DFT results

Within DFT (r2SCAN), an α-In2Se3-type monolayer of GaInSeTe2 (Te-Ga-Se-In-Te from the bottom) (the polar form is the one with its fourfold metal below, in the reversed form with its fourfold metal above, on the polar form's lattice) (remark: not checked against measurements; the reversed form is unstable) is found to have a valence band maximum relative to the vacuum above of -5.138 eV and a conduction band minimum relative to the vacuum above of -4.081 eV.
an antiparallel bilayer of CdI2-type ZnBr2 in AbC AcB stacking (sites lettered from the bottom, anions in capitals) was studied in optB86b-vdW (remark: not checked against measurements), where its valence band maximum relative to the vacuum above equals -7.066 eV and its conduction band minimum relative to the vacuum above equals -3.774 eV.
Within HSE06 on r²SCAN+rVV10 geometries, a parallel bilayer of MgBr2 on ZrSe2 in AbC BcA stacking (sites lettered from the bottom, anions in capitals, strained to a common lattice) (remark: not checked against measurements) is found to have a valence band maximum relative to the vacuum above (at Γ) of -6.162 eV, a share of the valence band maximum on layer 1 from the bottom of 100 %, a share of the valence band maximum on layer 2 from the bottom of 0.00 %, a conduction band minimum relative to the vacuum above (at M) of -4.932 eV, a share of the conduction band minimum on layer 1 from the bottom of 100 % and a share of the conduction band minimum on layer 2 from the bottom of 0.00 %.
Within optB86b-vdW, a bilayer of ZrSSe (Se-Zr-S from the bottom) on ZrS2 in AbC AbC stacking (sites lettered from the bottom, anions in capitals, strained to a common lattice) (remark: not checked against measurements) is found to have a valence band maximum relative to the vacuum above of -5.913 eV and a conduction band minimum relative to the vacuum above of -5.430 eV.
an In2SSe bilayer of GaSe-type layers in AbbA BaaB stacking, the lower layer S-In-In-Se and the upper Se-In-In-S from the bottom (registry given bottom first, anions in caps) was studied in optB86b-vdW (remark: not checked against measurements), where its valence band maximum relative to the vacuum above equals -6.159 eV and its conduction band minimum relative to the vacuum above equals -5.006 eV.
a bilayer of GaSe-type Ga2SSe (S-Ga-Ga-Se from the bottom) on GaSe in AbbA BaaB stacking (registry given bottom first, anions in caps, strained to a shared lattice constant a) was studied in rev-vdW-DF2 (remark: not checked against measurements), where its valence band maximum relative to the vacuum above equals -5.608 eV and its conduction band minimum relative to the vacuum above equals -4.199 eV.
SnSSe stacked AbC BaC on a SnSe2 layer, its S side down and Se side up (S-Sn-Se) (registry given bottom first, anions in caps, strained to a shared lattice constant a) was studied in r²SCAN+rVV10 (remark: not checked against measurements), where its valence band maximum relative to the vacuum above (at 0.24 of the way from Γ to M) equals -6.028 eV, its share of the valence band maximum on layer 1 from the bottom equals 99 %, its share of the valence band maximum on layer 2 from the bottom equals 1 %, its conduction band minimum relative to the vacuum above (at M) equals -5.173 eV, its share of the conduction band minimum on layer 1 from the bottom equals 30 % and its share of the conduction band minimum on layer 2 from the bottom equals 70 %.
Within DFT (PBEsol), Al2Se2Te monolayer, α-In2Se3 structure, selenium-aluminum-tellurium-aluminum-selenium from the bottom (polar initial geometry, 4-coordinated metal lower and 6-coordinated metal upper, then relaxed) (remark: not checked against measurements; another form is lower than the polar one) is found to have a valence band maximum relative to the vacuum above of -5.449 eV and a conduction band minimum relative to the vacuum above of -4.974 eV.
Within rev-vdW-DF2 with spin-orbit coupling, a bilayer of H-WSTe (S-W-Te from the bottom) in AbA CbC stacking (registry given bottom first, anions in caps) (remark: not checked against measurements; rough, as the gap is nearly or fully closed) is found to have a valence band maximum relative to the vacuum above (at 0.03 of the way from Γ to K) of -3.374 eV, a share of the valence band maximum on layer 1 from the bottom of 97 %, a share of the valence band maximum on layer 2 from the bottom of 3 %, a conduction band minimum relative to the vacuum above (at 0.56 of the way from Γ to K) of -3.335 eV, a share of the conduction band minimum on layer 1 from the bottom of 4 % and a share of the conduction band minimum on layer 2 from the bottom of 96 %.
Within optB86b-vdW, a 3-layer stack of α-In2Se3-type In2S3 (fourfold side down) in AbBcA BaAcB AbBcA stacking (registry given bottom first, anions in caps) (remark: not checked against measurements; rough, as the gap is nearly or fully closed) is found to have a valence band maximum relative to the vacuum above of -7.162 eV and a conduction band minimum relative to the vacuum above of -7.205 eV.
Within rev-vdW-DF2, a CdI2-type ZnCl2 layer stacked antiparallel on HfS2 in the AbC AcB configuration (registry given bottom first, anions in caps, strained to a shared lattice constant a) (remark: not checked against measurements) is found to have a valence band maximum relative to the vacuum above of -6.378 eV and a conduction band minimum relative to the vacuum above of -5.285 eV.
Within rev-vdW-DF2, a bilayer of α-In2Se3-type Al2Te3 (fourfold side up) on α-In2Se3-type Al2Te3 (fourfold side down) in AbBcA CaBbC stacking (registry given bottom first, anions in caps) (remark: not checked against measurements) is found to have a valence band maximum relative to the vacuum above of -4.407 eV and a conduction band minimum relative to the vacuum above of -3.727 eV.
4 layers of GaSe stacked AbbA CaaC AbbA BaaB (anion sites in capitals) (registry given bottom first, anions in caps) was studied in DFT (LDA) (remark: not checked against measurements), where its valence band maximum relative to the vacuum above equals -5.342 eV and its conduction band minimum relative to the vacuum above equals -4.141 eV.
Within HSE06 on r²SCAN+rVV10 geometries, a bilayer of GaSe-type GaInSe2 (Se-Ga-In-Se from the bottom) on ZrSe2 in AbC BaaB stacking (sites lettered from the bottom, anions in capitals, strained to a common lattice) (remark: not checked against measurements) is found to have a valence band maximum relative to the vacuum above (at 0.18 of the way from Γ to K) of -6.495 eV, a share of the valence band maximum on layer 1 from the bottom of 18 %, a share of the valence band maximum on layer 2 from the bottom of 82 %, a conduction band minimum relative to the vacuum above (at M) of -5.302 eV, a share of the conduction band minimum on layer 1 from the bottom of 99 % and a share of the conduction band minimum on layer 2 from the bottom of 1 %.
Within optB86b-vdW, ZrSSe stacked AbC BaC on a SnS2 layer, its Se side down and S side up (Se-Zr-S) (registry given bottom first, anions in caps, strained to a shared lattice constant a) (remark: not checked against measurements) is found to have a valence band maximum relative to the vacuum above of -5.937 eV and a conduction band minimum relative to the vacuum above of -5.464 eV.
the AbC AbC-stacked HfSSe/HfSe2 heterobilayer with HfSSe on top, ordered Se-Hf-S from the bottom (registry given bottom first, anions in caps, strained to a shared lattice constant a) was studied in optB86b-vdW (remark: not checked against measurements), where its valence band maximum relative to the vacuum above equals -5.516 eV and its conduction band minimum relative to the vacuum above equals -5.168 eV.
Within rev-vdW-DF2, a two-layer SnSSe-on-GaSe stack in AbbA CbA order, S-Sn-Se from the bottom within SnSSe (registry given bottom first, anions in caps, strained to a shared lattice constant a) (remark: not checked against measurements) is found to have a valence band maximum relative to the vacuum above of -5.731 eV and a conduction band minimum relative to the vacuum above of -5.327 eV.
Within optB86b-vdW, a GaSe-type Ga2SeTe bilayer in AbbA BccB stacking with the layers facing each other through their Se planes, each layer Se-Ga-Ga-Te from the interface outward (registry given bottom first, anions in caps) (remark: not checked against measurements) is found to have a valence band maximum relative to the vacuum above of -5.135 eV and a conduction band minimum relative to the vacuum above of -4.139 eV.
a bilayer of SnSSe (S-Sn-Se from the bottom) in AbC BaC stacking (registry given bottom first, anions in caps) was studied in HSE06 on r²SCAN+rVV10 geometries (remark: not checked against measurements), where its valence band maximum relative to the vacuum above (at Γ) equals -6.339 eV, its share of the valence band maximum on layer 1 from the bottom equals 99 %, its share of the valence band maximum on layer 2 from the bottom equals 1 %, its conduction band minimum relative to the vacuum above (at M) equals -4.878 eV, its share of the conduction band minimum on layer 1 from the bottom equals 14 % and its share of the conduction band minimum on layer 2 from the bottom equals 86 %.
Within DFT (LDA), In2SSe2 monolayer, α-In2Se3 structure, sulfur-indium-selenium-indium-selenium from the bottom (polar initial geometry, 4-coordinated metal lower and 6-coordinated metal upper, then relaxed) (remark: not checked against measurements; another form is lower than the polar one) is found to have a valence band maximum relative to the vacuum above of -6.383 eV and a conduction band minimum relative to the vacuum above of -5.933 eV.
Within rev-vdW-DF2, PtSSe stacked AbC BaC on a PtSe2 layer, its S side down and Se side up (S-Pt-Se) (registry given bottom first, anions in caps, strained to a shared lattice constant a) (remark: not checked against measurements) is found to have a valence band maximum relative to the vacuum above of -5.026 eV and a conduction band minimum relative to the vacuum above of -4.496 eV.
a bilayer of GaSe-type GaInS2 (S-Ga-In-S from the bottom) on ZrS2 in AbC BccB stacking (registry given bottom first, anions in caps, strained to a shared lattice constant a) was studied in r²SCAN+rVV10 (remark: not checked against measurements), where its valence band maximum relative to the vacuum above (at 0.21 of the way from Γ to K) equals -6.777 eV, its share of the valence band maximum on layer 1 from the bottom equals 12 %, its share of the valence band maximum on layer 2 from the bottom equals 88 %, its conduction band minimum relative to the vacuum above (at M) equals -5.666 eV, its share of the conduction band minimum on layer 1 from the bottom equals 99 % and its share of the conduction band minimum on layer 2 from the bottom equals 1 %.
a 6-layer stack of BN in Ab Bc Ca Ab Bc Ab stacking (registry given bottom first, anions in caps) was studied in rev-vdW-DF2 with spin-orbit coupling (remark: not checked against measurements), where its valence band maximum relative to the vacuum above (at K) equals -5.613 eV, its share of the valence band maximum on layer 1 from the bottom equals 100 %, its share of the valence band maximum on layer 2 from the bottom equals 0.00 %, its share of the valence band maximum on layer 3 from the bottom equals 0.00 %, its share of the valence band maximum on layer 4 from the bottom equals 0.00 % and its share of the valence band maximum on layer 5 from the bottom equals 0.00 %.
Within HSE06 on r²SCAN+rVV10 geometries, an AbbA–BaaB-stacked antiparallel homobilayer of GaSe-type InS (registry given bottom first, anions in caps) (remark: not checked against measurements) is found to have a valence band maximum relative to the vacuum above (at 0.18 of the way from Γ to K) of -6.686 eV, a share of the valence band maximum on layer 1 from the bottom of 50 %, a share of the valence band maximum on layer 2 from the bottom of 50 %, a conduction band minimum relative to the vacuum above (at Γ) of -4.371 eV, a share of the conduction band minimum on layer 1 from the bottom of 50 % and a share of the conduction band minimum on layer 2 from the bottom of 50 %.